Simulation summary

formula; space group; case; functional; result; experiment
SiSn; Pmma; Sb substituting for Sn, 1 in 16; PBE; "lattice constant a 4.257 Å; lattice constant b 4.286 Å; lattice constant c 6.093 Å; mean distance from the doped site to its 4 nearest neighbours 2.757 Å; change in volume per atom 0.305 %"; -
rutile tin dioxide; P42/mnm; N-on-O substitution, under +3% of biaxial strain in the (001) plane, 12.5% N; LDA; "lattice constant a 4.872 Å; lattice constant c 3.160 Å; mean distance from the doped site to its 3 nearest neighbours 2.109 Å; change in volume per atom 0.930 %"; -
AlGaPt10P2; Pmmm; -; PBEsol; "lattice constant a 3.897 Å; lattice constant b 6.822 Å; lattice constant c 7.802 Å"; -
WMoSi4; C2/m; -; PBEsol; "lattice constant a 8.450 Å; lattice constant b 3.198 Å; lattice constant c 6.396 Å; density 8.139 g/cm³; mean distance to the nearest neighbour 2.591 Å; β of the conventional cell 112.2 °"; -
zirconium nitride; Cmcm; under +2.25% of biaxial strain in the (10-10) plane; PBE; "lattice constant a 3.266 Å; lattice constant b 5.465 Å; lattice constant c 5.619 Å"; -
rhombohedral germanium telluride; -; Au-on-Ge substitution, under -1.6% of biaxial strain in the (0001) plane, 25% Au; PBEsol; "lattice constant a 4.096 Å; lattice constant c 10.28 Å; mean distance from the doped site to its 6 nearest neighbours 2.921 Å; change in volume per atom -2.805 %"; -
vanadium carbide; Immm; -; PBEsol; "lattice constant a 2.908 Å; lattice constant b 2.912 Å; lattice constant c 4.118 Å; density 5.997 g/cm³; mean distance to the nearest neighbour 2.057 Å; mean distance from V to its 6 nearest neighbours 2.058 Å"; VC (face-centred cubic, Fm-3m): density 5.77 g/cm³
beryllium carbide; Fm-3m; N-on-C substitution, 1 in 8; r2SCAN; "lattice constant a 4.327 Å; mean distance from the doped site to its 8 nearest neighbours 1.922 Å; change in volume per atom -0.065 %"; -